DFT results

near-interfacial H_i defect in an a-Al$_2$O$_3$/a-InGaZnO$_4$ stack, host a-InGaZnO$_4$, depth from interface 1: 2.1 Å, bonded neighbors: 1 O at q = +1, 1 Zn at q = -1 by r²SCAN (remark: one site in one model; one charge is only metastable; the same calculation in HSE06 missed its lab check) -> (+1/0) charge transition level above the a-InGaZnO$_4$ VBM 4.99 eV, (+1/-1) charge transition level above the a-InGaZnO$_4$ VBM 2.96 eV
near-interfacial V_O in model 2 of an amorphous SiO$_2$/InGaZnO$_4$ bilayer, both layers amorphous, 4.4 Å from interface 2 in a-InGaZnO$_4$, coordinated by 1 Ga, 1 In and 1 Zn by HISS (remark: one site in one model; one charge is only metastable; the defect moves or rebonds away from this site; a nearby site is lower; a lower state of another sort isn't counted; not converged with the cell's size; a lower structure may be missing; the same calculation in HSE06 missed its lab check) -> (+2/+1) charge transition level above the a-InGaZnO$_4$ VBM 5.06 eV
V_O defect in the interface region of a-HfO$_2$ on a-InGaZnO$_4$, layer: amorphous InGaZnO$_4$, distance from interface 1: 1.4 Å, bonded atoms: 1 Ga + 2 Zn by TASK (remark: one site in one model; the glass itself may hold the carrier; includes a wider rearrangement of the stack; the carrier is trapped on other atoms nearby; not converged with the cell's size; a lower structure may be missing; the same calculation in HSE06 missed its lab check) -> (+2/0) charge transition level above the a-InGaZnO$_4$ VBM 2.33 eV